[Ga(NH3)(OH)(H2O)4]²⁺ in aqueous solution (octahedral, S = 0) was studied in B3LYP-D4/C-PCM with no outer waters, where its Ga-NH3 coordination bond length equals 2.026 angstrom, its d(Ga–OH) equals 1.857 angstrom, its shortest Ga–O_w bond distance equals 2.065 angstrom and its greatest gallium–oxygen bond length to an aqua ligand equals 2.091 angstrom.